Zr(NMe2)4 adsorbed on hydroxylated bixbyite In2O3(111), with 3.4 bridging OH per nm², coverage 0.56 per nm², intact by ωB97M-V//r2SCAN+rVV10 (remark: not checked against measurements; at best metastable, as a reacted form is lower in r2SCAN+rVV10; a bond of the surface opens) => adsorption energy (negative if bound) -2.46 eV
Br/Pd(111) with 5.1 Br atoms nm⁻² adsorbed on the originally clean surface, reaction HBr(g) → Br(surface) + 1/2 H2(g), 0.79 nm² cell by r2SCAN+rVV10 (remark: this method missed its lab check; its electronic state is in doubt; r2SCAN+rVV10's magnetism here may be an artefact) => mean reaction energy (from zero up to this coverage) -1.56 eV
zinc-blende SiGe (F-43m), Fe on Si's site, an ordered alloy, charge 0, spin 2, about C3v symmetry, nucleus: Ge with 4 Si at 2.39 to 2.40 Å, 6.06 Å from the atom with the most spin, mean of 6 alike by r2SCAN on HSE06 geometries (remark: a mean over unlike nuclei or directions) => net spin on the atom (in its Voronoi cell) 0.016 electrons
a-InZnO (In:Zn = 1:1), O atom (bonded to 2 In and 2 Zn; 3.90 Å from the defect) at interstitial H (charge +1; as a hydroxyl; nearest metals Zn at 2.5 Å, Zn at 2.5 Å, In at 2.6 Å, Zn at 2.9 Å and Zn at 2.9 Å) by DFT (r2SCAN) (remark: such values missed their lab check; a learned potential made the glass) => quadrupole coupling C_Q of ¹⁷O -1.50 MHz, field-gradient asymmetry η 0.80
(001) silicon with HfO<sub>2</sub> over an interlayer of SiO<sub>2</sub>, mean line of the regular Hf atoms inside the amorphous HfO2 in a stack by HSE06 ΔSCF (remark: one small model of the interface) => difference of the Hf 4f binding energy from that of gaseous HfF4 (the solid's counted from the valence band maximum of Si, and the gas's from the vacuum level) -8.32 eV
amorphous InGaZnO4, reaction Ga-O + NH3 → Ga-NH2 + H-O of one molecule with one Ga-O bond, at one 2 Å bond picked for a low transition state, with the attacked Ga bonded to 5 O, and the leaving O to 2 Ga and 2 In at angles of 93°, 100° and 121° to the bond by transition-state theory on r2SCAN+rVV10 (remark: not checked against measurements; a learned potential made the glass; other bonds change too; includes the molecule's move from another atom, where it may react more easily; rough, as the saddle's unstable mode wasn't resolved; the attacked bond doesn't fully break; no tunnelling or back reaction) => log10 of the prefactor in s⁻¹ (including the zero-point term, 25 °C) 13.8, log10 of the prefactor in s⁻¹ (including the zero-point term, 400 °C) 13.3, log10 of the prefactor in s⁻¹ (including the zero-point term, 900 °C) 13.2
Ta–O bond cleavage in TaO(OH)<sub>2</sub>-OTaO(OH)<sub>2</sub> (Ta<sub>2</sub>O<sub>5</sub> cluster model) by two HF molecules in aqueous solution, 3 further explicit waters, etchant at 1 mol/L, its parts already together, a path on which the metal first binds the new group by ωB97M-V/SMD//B3LYP-D4 (remark: this method missed its lab check; rough, as its top isn't a saddle; the metal has fewer neighbors than in many solids, so may react far more easily than its film; the metal may hold too few waters; ωB97M-V's barriers on metals are below measured ones; forms with a further bridge, which can be much lower, were left out) => log10 of the Eyring rate per bond in s⁻¹ (25 °C, 1 mol/L of preassociated etchant) 0.6
HCO adsorbed on Al/Cu-terminated θ-CuAl2(101) by rev-vdW-DF2 (remark: this method missed its lab check; the surface itself rearranges) => formation energy (against CH4(g), H2O(g) and H2(g)) 1.52 eV
cubic indium monophosphide (F-43m), vacancy-H pair (V<sub>In</sub>–H<sub>i</sub>), charge -1, spin 1/2, about Cs symmetry, nucleus: P with 4 In at 2.56 to 2.57 Å, 4.05 Å from the atom with the most spin by r2SCAN on HSE06 geometries => net spin on the atom (in its Voronoi cell) 0.042 electrons
Zr adatom on bare GaN(10-10) by transition-state theory on HSE06//r2SCAN+rVV10 with r2SCAN+rVV10's prefactor (remark: the same calculation in r2SCAN+rVV10 missed its lab check on barriers; the adatom is metastable, as it's lower once it enters or rearranges the surface; assumes that the spin changes freely along the path) => rate per path of hopping in the easiest direction (25 °C) 2.1e-09 s⁻¹, rate per path of hopping in the easiest direction (100 °C) 4.7e-05 s⁻¹, rate per path of hopping in the easiest direction (250 °C) 4.3 s⁻¹, rate per path of hopping in the easiest direction (400 °C) 2400 s⁻¹
reaction AlH(CH3)2* → Al(CH3)2* + H* on Al-terminated RuAl(100) precovered with 2.5 Me-amd per nm², 1.61 nm² cell, Me-amd: N,N'-dimethylacetamidinate by harmonic transition-state theory on RPBE//rev-vdW-DF2 => log10 of the forward rate constant in s⁻¹ (200 °C) 3.7, log10 of the forward rate constant in s⁻¹ (300 °C) 5.5, log10 of the forward rate constant in s⁻¹ (400 °C) 6.7, log10 of the backward rate constant in s⁻¹ (300 °C, per site at unit coverages) 11.3, log10 of the reaction probability per collision from the gas (300 °C, if the layer doesn't block it) -12.9
gaseous Ni(CH3C(O)O)Cp by r2SCAN-D4//ωB97X-D3(BJ) (remark: the singlet is spin-contaminated, so the true gap may be twice this) => energy of the singlet relative to the triplet 12.8 kJ/mol
fluorinated β-Ga2O3(010), with 11.6 F per nm², ligand transfer F* + Si(CH3)3(NMe2) → NMe2* + SiF(CH3)3, which hands NMe2 to a top Ga atom (originally bonded to 3 F and 2 O), 1.37 nm² cell by rev-vdW-DF2//r2SCAN+rVV10 (remark: not checked against measurements; the surface is metastable, as it has a lower form) => adsorption energy before reaction (negative if bound) -1.55 eV, reaction energy (from the separated reactants to the separated products) -1.56 eV, reaction energy (from the separated reactants to the adsorbed products, before desorption) -0.95 eV
a 6-atom Pd cluster on bare wurtzite ZnO(10-10), lowest form found, unreacted with the surface by r2SCAN+rVV10 (remark: this method missed its lab check) => binding energy per atom against isolated adatoms (positive if bound) 0.94 eV, energy to detach one atom as an isolated adatom 1.15 eV, binding energy per atom against free atoms (positive if bound) 3.16 eV, energy to split into adsorbed clusters of 4 and 2 atoms 1.71 eV, energy to split into adsorbed clusters of 3 and 3 atoms 1.65 eV
overall reaction TiF<sub>4</sub>(g) + 16/3 SiH<sub>4</sub>(g) -> TiSi<sub>2</sub>(s) + 1/3 SiHF<sub>3</sub>(g) + 3 SiH<sub>3</sub>F(g) + 6 H<sub>2</sub>(g) by rev-vdW-DF2 (remark: this method missed its lab check, putting depositions too far uphill) => electronic reaction energy -0.99 eV, reaction free energy with each gas at 1 bar (200 °C) -2.57 eV, reaction free energy with each gas at 1 bar (300 °C) -2.87 eV, reaction free energy with each gas at 1 bar (400 °C) -3.19 eV
α-Al<sub>2</sub>O<sub>3</sub>(0001) with mixed termination after chlorination, 5.1 terminal Cl and 5.1 bridging OH per square nanometre, Al atom (in C4H10AlO; bonded to O and C, and to 3 O of the surface) of the adsorbed product of the step O-H* + AlMe2(OiPr) → O-AlMe(OiPr)* + CH4, coverage 0.73 per nm² by HSE06 ΔSCF on r2SCAN+rVV10 geometries (remark: not checked against measurements; the product may have lower forms) => core-level Al 2p3/2 binding-energy shift (relative to Al bonded to O and 2 C in gaseous AlMe2(OiPr)) 1.76 eV
cuprite (dicopper oxide), vacancy-H pair (V<sub>Cu</sub>–H<sub>i</sub>), charge 0, C3v symmetry, local vibrational mode: the 3rd highest of 5, mostly of atoms other than the defect's H, in a phonon gap by PBEsol at r2SCAN's lattice (remark: its lab check passed, but had no case like this; may depend on the cell's size and k-points) => harmonic wavenumber 477 cm-1
amorphous HfO<sub>2</sub> surface at a coverage of 6.7 OH per nm², surface O atom (bonded to H and Hf, and to Si of the adsorbate; 0.1 Å below the adsorbate-free surface's top heavy atom; one of 2 alike) beside intact adsorbed SiI4, coverage 0.84 per nm² by r2SCAN ΔSCF on r2SCAN+rVV10 geometries (remark: its lab check passed, but had no case like this; one small patch, and a learned potential made the glass; at best metastable, as a reacted form is lower) => core-level O 1s binding energy (from the vacuum level of the adsorbate-free surface, calibrated to one measured line) 536.91 eV, core-level O 1s binding-energy shift (relative to the substrate's own line) 2.56 eV, initial-state part of the O 1s shift (relative to the substrate's own line) 1.59 eV, final-state (screening) part of the O 1s shift (relative to the substrate's own line) 0.97 eV
a-GaZnO (Ga:Zn = 2:1), Ga atom (bonded to 4 O; 3.33 Å from the defect) at interstitial H (charge -1; as a hydroxyl; nearest metals Ga at 2.4 Å, Zn at 2.5 Å, Zn at 3.1 Å, Ga at 3.1 Å and Zn at 3.2 Å) by HSE06 on r2SCAN geometries (remark: such values missed their lab check; a learned potential made the glass; it may ionize in a larger cell; metals trap two of the electrons) => quadrupole coupling C_Q of ⁷¹Ga 29.9 MHz
ordered Hf<sub>0.5</sub>Zr<sub>0.5</sub>O<sub>2</sub> (P-1), Gd replacing Hf (Gd<sub>Hf</sub>), an ordered alloy by DD-RSH-CAM (remark: this method missed its lab check) => highest stable charge 1 e, lowest stable charge -1 e
Si<sub>2</sub>CN<sub>4</sub> (silicon carbodiimide nitride) (Aea2), Rh replacing C (Rh<sub>C</sub>) by DD-RSH-CAM (remark: less sure for a partly filled d or f shell; the carriers may be the host's own; a charge may not be stable) => transition level above valence band (-2/-3) 5.39 eV, transition level below conduction band (-2/-3) 2.07 eV
ordered GeSe<sub>0.75</sub>S<sub>0.25</sub> (P-1), P replacing S (P<sub>S</sub>), an ordered alloy by hybrid DFT (HSE06) (remark: may be too deep; not checked against measurements) => transition level above valence band (0/-1) 0.17 eV, transition level below conduction band (0/-1) 1.29 eV
the reaction MoCl4(g) + 3 SiH3CH3(g) → MoSi2(s) + SiCl4(g) + 3 H2(g) + 3 CH4(g) by ωB97M-V with measured sublimation enthalpies and rev-vdW-DF2's formation energy of the solid (remark: this method missed its lab check) => reaction enthalpy at 298 K -6.04 eV
the aqueous cleavage of the Si-O bond of Si(OSiH3)(OH)F-OSiH3 (a cluster model of SiO2) by two HF, 3 further explicit waters, etchant at 1 mol/L, its parts already together, an alternative to the lowest path found, associative path by ωB97M-V/SMD//B3LYP-D4 (remark: this method missed its lab check) => Gibbs energy barrier at 25 °C (largest rise from the reactants or any minimum reached first) 48.1 kJ/mol